{"compound": "M-type yttrium orthotantalate", "system": "Ta-site Fe, 1 of 4 replaced", "method": "MS2", "net spin moment of the cell [μB]": 3, "largest spin moment on one atom [μB]": 2.066}
{"compound": "HfFeGe(001) surface", "space_group": "No. 139", "system": "t_film = 6.6 Å", "method": "BEEF-vdW", "net moment [μB/atom]": 0.64}
{"compound": "Fe₅Pt₄Ni(110) surface", "space_group": "No. 47", "system": "t_film = 6.5 Å", "method": "DFT-PBEsol", "surface energy [J/m2]": 2.14}
{"compound": "Ta₄B₇P", "space_group": "No. 65", "system": "closely spaced impurity pair", "method": "DFT-r2SCAN", "shortest distance between the two P atoms [Å]": 2.082}